Simulation summary

## polar orthorhombic hafnium dioxide (Pca2_1, orthorhombic), Y_Hf–F_O, charge -1, spin 1/2, on the O site with 3 Hf at a mean 2.10 Å, about C1 symmetry, nucleus: O with 3 Hf at 2.05 to 2.17 Å and 1 Y at 2.91 Å, 2.17 Å from the atom with the most spin
DD-PBE0 on HSE06 geometries results
remark: this charge is never the stable one; the electron may be partly the host's own
Fermi contact hyperfine coupling a_iso of ¹⁷O: -12.6 MHz
electron–nuclear dipolar coupling constant T for ¹⁷O (A∥ = A_iso + 2T): -5.60 MHz
¹⁷O nuclear quadrupole coupling e²Qq/h: 1.77 MHz
N↑ − N↓ in the atom's Voronoi cell: 0.071 electrons

## α-aluminium oxide (R-3c, rhombohedral), Si_Al–Mg_Al, charge +1, spin 1/2, about C1 symmetry, nucleus: O with 3 Al at 1.87 to 2.05 Å and 1 Mg at 2.33 Å, with the most spin
HSE06 hybrid DFT results
Fermi contact hyperfine coupling a_iso of ¹⁷O: -49.8 MHz
electron–nuclear dipolar coupling constant T for ¹⁷O (A∥ = A_iso + 2T): -110 MHz
¹⁷O nuclear quadrupole coupling e²Qq/h: -12.0 MHz
asymmetry parameter η: 0.22
N↑ − N↓ in the atom's Voronoi cell: 0.705 electrons
spin-up minus spin-down s occupation in the atom's PAW sphere: 0.011 electrons